First-principles data

When Ca4In2Te5 (P-3m1) is calculated with DFT (r2SCAN), the formation energy is -1.44 eV per atom.
When La23TcO48 (Pm) is calculated with DFT (r2SCAN), the density is 6.09 g/cm³, the energy above competing phases is 86 meV/atom and the cohesive energy is 6.26 eV/atom.
We ran hybrid DFT (HSE06) on La2TiWO7Cl2 (P42/m) and found that its calculated least direct gap is 3.58 eV.
We ran DFT (r2SCAN) on magnesium diarsenate (P21/c) and found that its bulk modulus is 106 GPa.